Computed values

bare MgO(100), surface Mg atom (bonded to 5 O; 2.2 Å below the adsorbate-free surface's top heavy atom) beside the adsorbed product of the step SiMe3(NMe2) → SiMe3* + NMe2*, coverage 0.71 per nm² by HSE06 ΔSCF on r²SCAN+rVV10 geometries (remark: its lab check passed, but had no case like this; the product may have lower forms) -> Mg 2p3/2 core-level shift with respect to the substrate line 0.45 eV
bare Mo(110), Mg atom (bonded to 2 C, and to 4 Mo of the surface) of intact adsorbed MgCp2, coverage 0.89 per nm² by PBEsol ΔSCF on r²SCAN+rVV10 geometries (remark: not checked against measurements; partly dissociated, with a bond stretched by over 18%) -> core-level Mg 2p3/2 binding-energy shift (relative to Mg bonded to 10 C in gaseous MgCp2, after adding the adsorbate-free surface's work function) -2.09 eV
clean α-Al$_2$O$_3$(0001) slab, Mg atom (bonded to 3 C, and to 3 O of the surface) of intact adsorbed MgCp2, surface coverage 0.73 nm⁻² by r²SCAN ΔSCF on r²SCAN+rVV10 geometries (remark: not checked against measurements; partly dissociated, with a bond stretched by over 18%) -> core-level Mg 2p3/2 binding-energy shift (relative to Mg bonded to 10 C in gaseous MgCp2) -1.23 eV, initial-state part of the Mg 2p3/2 shift (relative to Mg bonded to 10 C in gaseous MgCp2) -0.23 eV, final-state (screening) part of the Mg 2p3/2 shift (relative to Mg bonded to 10 C in gaseous MgCp2) -1.00 eV
Ir(111) slab with a p(2×2) array of O adatoms in threefold fcc positions (¼ monolayer), Mg atom (bonded to 6 C, and to O and Ir of the surface) of intact adsorbed MgCp2, surface coverage 0.98 nm⁻² by r²SCAN ΔSCF on r²SCAN+rVV10 geometries (remark: not checked against measurements; partly dissociated, with a bond stretched by over 18%) -> core-level Mg 2p3/2 binding-energy shift (relative to Mg bonded to 10 C in gaseous MgCp2, after adding the adsorbate-free surface's work function) -0.26 eV, initial-state part of the Mg 2p3/2 shift (relative to Mg bonded to 10 C in gaseous MgCp2, after adding the adsorbate-free surface's work function) 1.97 eV, final-state (screening) part of the Mg 2p3/2 shift (relative to Mg bonded to 10 C in gaseous MgCp2, after adding the adsorbate-free surface's work function) -2.23 eV